Calculated properties

compound  case  theory  remark  piezoelectric constant e33 [C/m²]  piezoelectric constant e31 [C/m²]  piezoelectric constant e15 [C/m²]  e31,f piezoelectric coefficient of a substrate-clamped film [C/m²]
wurtzite-type AlN with beryllium substituted on 8.33% and hafnium on 8.33% of the cation sites  0 GPa, Al₄₀Be₄Hf₄N₄₈ quasirandom supercell, single configuration, one polar domain  r2SCAN  not checked against measurements  1.64  -0.70  -0.25  -1.31
wurtzite-type GaN with zinc substituted on 12.5% and hafnium on 12.5% of the cation sites  0 GPa, Ga₃₆Zn₆Hf₆N₄₈ quasirandom supercell, single configuration, one polar domain  r2SCAN  not checked against measurements  1.35  -0.52  -0.25  -1.04
wurtzite Al0.67Sc0.33N with Ca on 6.25% of the cation sites and compensating vacancies on 2.08% of the N sites  stress-free, one quasi-random Al29Sc16Ca3N47 cell, single domain  r2SCAN  not checked against measurements  2.43  -0.58  -0.31  -2.03
w-AlN with 6.25% O on the anion sublattice and 2.08% compensating vacancies on the cation sublattice  (0001) film at +2% biaxial strain, Al47N45O3 cell, single domain  PBEsol  not checked against measurements  2.00  -0.63  -0.22  -1.37